| Compound | Space group | Method | Remark | Result |
|---|---|---|---|---|
| rhombohedral Zr₂Al₄C₅ | R-3m, #166 | r²SCAN | metallic, and in good metals electrons carry most of the heat | electronic thermal conductivity LσT at 300 K (Wiedemann–Franz) 13 W m-1 K-1; Pugh's ductility index (B/G) 1.40; longitudinal sound velocity 9.27 km s⁻¹; shear wave velocity 5.61 km s⁻¹; mean sound velocity vm 6.20 km s⁻¹; Debye temperature 806 K; κ_min 2.2 W m-1 K-1 |
| trigonal CrMnSb₂ | P-3m1, #164 | r²SCAN | - | modulus of rigidity (G) 36.8 GPa; Young's modulus (Y) 93.2 GPa; Poisson ratio (ν) 0.26; ρ_calc 6.71 g/cm³; B 66.0 GPa; universal elastic anisotropy index 0.49 |